Computed values

Calculations on Al1 As6 In6 P1 in R3m with r²SCAN yield an enthalpy of formation of -0.41 eV per atom.
With SevenNet-l3i5 (machine-learned potential), we obtain for In1 La1 Ni2 in P6_3/mmc an enthalpy of formation of -0.38 eV per atom.
With HSE06, we obtain for Cl6 K1 La1 Li2 in R3 a density of 2.588 g/cm3, an average nearest-neighbor distance of 2.581 Å, a cell length a of 6.973 Å, a lattice constant c of 18.49 Å and an average nearest-neighbor distance at the 4-coordinate Cl site of 2.812 Å.
With HSE06, we obtain for Ga1 Pd1 Rh1 Ti1 in F-43m (same cell size and shape as MnRhPdGa) a density of states within about 0.2 eV of the Fermi energy of 0.552 states/eV per atom and a mean Fermi speed of 4.475 10⁵ m/s.
With PET-MAD-S 1.6 (machine-learned potential), we obtain for TaNb2N3 in R32 an elastic stiffness constant C44 of 209.6 GPa, a Poisson's ratio from the Hill-averaged bulk and shear moduli of 0.182, an aggregate compressional wave velocity V_P of 7.202 km/s, a transverse elastic wave velocity in the polycrystal of 4.489 km/s and a Debye temperature from elastic wave velocities of 664.7 K.
Calculations on Au1 Ir3 in P4/mmm with r²SCAN yield an atomic volume of 15.1 Å^3/atom.
Calculations on Al1 B8 Mg3 in P6/mmm with LDA yield a density of states within about 0.4 eV of the Fermi energy of 0.189 states/eV per atom.
With r²SCAN, we obtain for Fe5 Mn1 Ni2 in I4/mmm an atomic volume of 11.8 Å^3/atom.